DD-r²SCAN gives a substitutional Zn impurity at the Al site complexed with an Al vacancy defect in 2H-aluminium nitride (in its lowest form at each charge) (remark: the spin is unsure; not checked against measurements) a lowest principal value of the elastic dipole (positive if it expands the crystal) (charge 0) of 12.0 eV, a middle principal value of the elastic dipole (positive if it expands the crystal) (charge 0) of 13.6 eV and a highest principal value of the elastic dipole (positive if it expands the crystal) (charge 0) of 13.9 eV. r2SCAN meta-GGA gives a substitutional Sc impurity at the Hf site complexed with a substitutional W impurity at the Hf site in m-hafnium(IV) oxide (in its lowest form at each charge) (remark: the supercell may bias an open shell's anisotropy; not checked against measurements) a lowest principal value of the elastic dipole (positive if it expands the crystal) (charge 0) of -7.8 eV, a middle principal value of the elastic dipole (positive if it expands the crystal) (charge 0) of -5.5 eV and a highest principal value of the elastic dipole (positive if it expands the crystal) (charge 0) of -4.0 eV. r2SCAN meta-GGA predicts that S in an interstitial position in 3C-carborundum (in the lowest form on its migration path) (remark: depends on the cell's size; not checked against measurements) has a lowest principal value of the elastic dipole (positive if it expands the crystal) (charge 0) of 9.1 eV, a middle principal value of the elastic dipole (positive if it expands the crystal) (charge 0) of 17.0 eV and a highest principal value of the elastic dipole (positive if it expands the crystal) (charge 0) of 52.2 eV.